{"compound": "(010) Ge5SSe2Te2 surface", "space_group": "Cm, No. 8", "system": "film 8.0 angstroms in thickness", "method": "MACE-MPA-0 (machine-learned potential)", "surface energy [J/m²]": 0.1}